* trigonal Ca3CdHg2 intermetallic (space group P-3m1): PBEsol volume per atom 26 A^3/atom
* NaCl-type rubidium bromide, at p = 3 GPa: PBE Poisson's ratio (Hill) 0.357; vs measured: RbBr (rock salt, Fm-3m) at ambient pressure: Poisson's ratio 0.297 (single crystal, 300 K, Hill average of measured single-crystal constants, ultrasonic pulse)